Calculated properties

hybrid DFT (HSE06) predicts that a Ti_Hf-Sc_Hf pair in m-hafnia (charge 0, spin 1/2, about C1 symmetry, nucleus: O with 3 Hf at 2.03 to 2.16 Å, 2.85 Å from the atom with the most spin) (remark: a lower, rearranged state exists) has an isotropic hyperfine parameter a for ¹⁷O of -5.57 MHz, a ¹⁷O dipolar hyperfine coupling T (A∥ = a_iso + 2T) of -6.37 MHz, a quadrupolar coupling constant χ of oxygen-17 of -1.06 MHz, a nuclear quadrupole coupling asymmetry η of 0.57, a Voronoi spin population of the atom of 0.035 electrons and an integrated s spin density inside the atomic PAW sphere of 0.001 electrons.
DD-PBE0 on HSE06 geometries gives a V_O-Y_Ge pair in quartz-type germania (charge 0, spin 1/2, about C1 symmetry, nucleus: O with 2 Ge at 1.76 to 1.78 Å, 2.57 Å from the atom with the most spin) (remark: this charge is never the stable one) an isotropic hyperfine parameter a for ¹⁷O of -104 MHz, a ¹⁷O dipolar hyperfine coupling T (A∥ = a_iso + 2T) of -10.3 MHz, a quadrupolar coupling constant χ of oxygen-17 of -6.94 MHz and a Voronoi spin population of the atom of 0.085 electrons.